Calculated properties

SnPtS4 (No. 10) (under biaxial strain of +1% in the (100) plane) was studied in PBE (remark: doubtful: it includes the strain energy of another functional's geometry), where its energy relative to the unstrained cell equals -1.136 meV/atom.

Within LDA, Sc2InN3 (No. 12) (under biaxial strain of -1.6% in the (001) plane) (remark: doubtful) is found to have an energy relative to the unstrained cell of 8.634 meV/atom.

Within PBE+D3(BJ), Sn2GeSi (No. 115) (under biaxial strain of +1% in the (001) plane) is found to have an energy relative to the unstrained cell of 1.420 meV/atom and a mean in-plane stress, positive in tension of 0.825 GPa.

A two-dimensional crystal of CaH2O2 (in-plane εxx = εyy = +3%) was studied in r2SCAN, where its energy relative to the unstrained cell equals 6.979 meV/atom and its mean in-plane stress, positive in tension equals 1.813 N/m.

InGa3Al2P6 (No. 6) (uniaxial ε_[010] = +1.5%, ε⊥ = 0) was studied in SevenNet-l3i5 (machine-learned potential), where its energy relative to the unstrained cell equals 1.984 meV/atom and its uniaxial stress, positive in tension equals 1.904 GPa.

PdAuAg2 (Pmm2) (-3% biaxial strain in the (001) plane, other dimensions held) was studied in PET-MAD-S 1.6 (machine-learned potential), where its energy relative to the unstrained cell equals 26.81 meV/atom and its mean in-plane stress, positive in tension equals -9.238 GPa.

In2Ga2SSe3 (No. 156) (under biaxial strain of -1% in the (0001) plane) was studied in PET-OMat-S+D3(BJ) (machine-learned potential), where its energy relative to the unstrained cell equals 1.591 meV/atom and its mean in-plane stress, positive in tension equals -1.015 GPa.

Within PBE+D3(BJ), Ga8Se7S (No. 156) (under biaxial strain of -1% in the (0001) plane) is found to have an energy relative to the unstrained cell of 1.923 meV/atom and a mean in-plane stress, positive in tension of -1.181 GPa.

Within PET-MAD-S 1.6 (machine-learned potential), Ti5Al2C3 MAX phase (+0.5% [0001] uniaxial strain) is found to have an energy relative to the unstrained cell of 0.262 meV/atom and a uniaxial stress, positive in tension of 1.297 GPa.

demicheleite-(Cl) (BiSCl) (uniaxial ε_[010] = +3%, ε⊥ = 0) was studied in PBE+D3(BJ), where its energy relative to the unstrained cell equals 3.960 meV/atom and its uniaxial stress, positive in tension equals 1.950 GPa.

L12 PdCu3 (No. 221) (under biaxial strain of +2% in the (111) plane) was studied in MEAM (force field), where its energy relative to the unstrained cell equals 7.630 meV/atom and its mean in-plane stress, positive in tension equals 4.744 GPa.

CoPt3Ge4 (No. 6) (under biaxial strain of -1.6% in the (010) plane) was studied in MACE-MPA-0 (machine-learned potential), where its energy relative to the unstrained cell equals 4.464 meV/atom and its mean in-plane stress, positive in tension equals -2.815 GPa.

Co2Ni2Al3 (No. 166) (+2.4% biaxial strain in (0001), no Poisson relaxation) was studied in PET-OMat-S (machine-learned potential), where its energy relative to the unstrained cell equals 13.25 meV/atom and its mean in-plane stress, positive in tension equals 6.697 GPa.

Within PET-OMAD-S (machine-learned potential), Rb (No. 229) (+1% [001] uniaxial strain) is found to have an energy relative to the unstrained cell of 0.115 meV/atom and a uniaxial stress, positive in tension of 0.024 GPa.

Li2TaNbO6 (R-3) (+2% biaxial strain in the (0001) plane, other dimensions held) was studied in SevenNet-l3i5 (machine-learned potential), where its energy relative to the unstrained cell equals 7.919 meV/atom and its mean in-plane stress, positive in tension equals 5.447 GPa.

Within PBEsol, Ba2ZrPbO6 (No. 123) (+1% [110] uniaxial strain) is found to have an energy relative to the unstrained cell of 0.858 meV/atom and a uniaxial stress, positive in tension of 1.978 GPa.